First-principles data

sodium platinum bromide (Na2PtBr6) [Fm-3m] was studied in r2SCAN+rVV10, where its volume equals 28.6 Å³ per atom.

Within r2SCAN+U, Mn2GeO4 [I-42m] is found to have a volume of 14.5 Å³ per atom.

Within r²SCAN, BaYb4O5 [R-3m] is found to have a volume of 14.9 Å³ per atom.

Within r²SCAN, KMgMoF6 [Pmma] is found to have a volume of 14.7 Å³ per atom.